Computed values

| Formula | Symmetry | Functional | Remark | Magnetic moment per atom [μ_B/atom] |
|---|---|---|---|---|
| PtCrO4 | I41md | DFT (r2SCAN) | - | 0.3 |
| Bi3SbTe6 | P-3m1 | r²SCAN+rVV10 | - | 0.0 |
| CuS2Sc | No. 156 | hybrid DFT (HSE06) | - | 0.0 |
| Ag2Th2N2TeSe | R3m | DFT (r2SCAN) | - | 0.0 |
| Au2SnO4 | I-4m2 | r²SCAN+rVV10 | - | 0.0 |
| CMnNb | No. 129 | DFT (r2SCAN) | - | 0.0 |
| AsCoV | No. 62 | DFT (r2SCAN) | - | 0.0 |
| NiUO4 | I41md | r²SCAN+U | - | 0.0 |
| cubic antiperovskite CMgNi3 | - | DFT (PBEsol) | - | 0.0 |
| CuNi2Si2 | No. 11 | DFT (r2SCAN) | - | 0.0 |
| Hf6N5 | P63/mcm | DFT (r2SCAN) | the magnetic order is undecided | 0.0 |
| NbSe4Sn | No. 194 | r²SCAN+rVV10 | the magnetic order is undecided | 0.1 |
| Lu2O5Zn2 | No. 10 | DFT (r2SCAN) | - | 0.0 |
| GaNbO6Ru | No. 149 | DFT (r2SCAN) | - | 0.0 |
| O3PbTi | No. 54 | DFT (r2SCAN) | - | 0.0 |
| Be7N2O4 | No. 194 | r²SCAN+rVV10 | - | 0.0 |
| ordered ZnGaAlAs2Se0.5S0.5 | No. 156 | hybrid DFT (HSE06) | - | 0.0 |
| CO3Ti3 | No. 12 | r²SCAN+rVV10 | - | 0.0 |
| BCoO6W | No. 150 | r²SCAN+U | - | 0.0 |
| AlCa2W | No. 74 | DFT (r2SCAN) | the magnetic order is undecided | 0.0 |
| GeMn2O6W | No. 1 | r²SCAN+U | - | 0.0 |
| TiTaN3 | R3c | r²SCANh | - | 0.0 |
| CCo2 | No. 58 | DFT (r2SCAN) | - | 0.0 |
| Al2Fe4O9 | No. 165 | hybrid DFT (HSE06) | - | 0.0 |